DFT results

At the PET-MAD-S 1.6 (machine-learned potential) level, a two-dimensional (2D) nanosheet of S<sub>10</sub>SeSn<sub>4</sub>Ta<sub>2</sub>Te shows an E<sub>mix</sub> (reference: TaSn<sub>2</sub>S<sub>5</sub>Se and TaSn<sub>2</sub>S<sub>5</sub>Te sheets of the same type) of -0.065 meV/atom.